formula	case	theory	remark	in vacuo electronic energy contribution to the free energy of activation at 25 °C [kJ mol⁻¹]	continuum solvation term of the activation Gibbs energy ΔG‡ at 25 °C [kJ mol⁻¹]	ΔZPE term of the free-energy barrier ΔG‡ at 25 °C [kJ mol⁻¹]	thermal enthalpy part of the Gibbs energy barrier at 25 °C [kJ mol⁻¹]	−TΔS‡ at 25 °C [kJ mol⁻¹]
aqueous reaction in which H2O2 combined with HCl oxidizes the silicon–silicon bond of SiH(SiH3)2-SiH3 (a molecular model of silicon)	one-step oxidation mechanism, with 3 additional explicit waters, etchant as a preformed complex at 1 M	ωB97M-V/SMD//B3LYP-D4	this method missed its lab check	71.2	21.3	-2.5	1.1	51.9